CsSrCO₃F (P6̄m2), (112̄0) in-plane biaxial strain of +1.5%, no out-of-plane cell relaxation
functional: r²SCAN
strain-induced change in total energy: 2.662 meV/atom
mean in-plane stress (negative in compression): 1.549 GPa